Simulation summary

At the DFT-PBEsol level, the (010) facet of PtSeTe (space group P2₁/m) (film 9.8 angstroms in thickness) shows a surface energy per unit area of 0.95 J m⁻².